formula	case	functional	mean static permittivity (at fixed strain)	static permittivity along the long axis a (at fixed strain)	static permittivity along b (at fixed strain)	static permittivity along the polar axis c (at fixed strain)
Pca2₁ HfO2 with 9.38% Cd on cation sites, compensated by vacancies on 4.69% of O sites	zero external stress, random alloy modelled by one Hf29Cd3O61 SQS	HSE06	22.6	20.0	22.5	25.1